Simulation summary

HSE06 at r2SCAN's lattice predicts that C on Si's site next to interstitial Cl in diamond cubic Si (Fd-3m) (charge -1, Cs but nearly C3v symmetry) has a C–Si separation averaged over 3 neighbours of the defect's carbon atom (64-site supercell, single-k-point sampling) of 1.903 Å and a Cl-Si bond distance at the defect in the 64-site cell with one k-point of 2.041 Å.

r2SCAN meta-GGA predicts that the potassium-carbon pair (K_i–C_O) in alpha-quartz SiO2 (defect charge 0, C1 point symmetry) has an interatomic distance d_C–Si from the defect C, averaged over 3 adjacent Si atoms of 1.834 Å and a net spin magnetic moment of 1 Bohr magnetons.